| formula | symmetry | case | theory | computed energy band gap [eV] |
|---|---|---|---|---|
| Pb2SnO6 (lead tin oxide) | No. 58 | start: HSE06 | GW (G₀W₀@HSE06) | 1.5 |
| Cs2CoSnO4 (cesium cobalt tin oxide) | No. 82 | - | r2SCAN+U | 2.1 |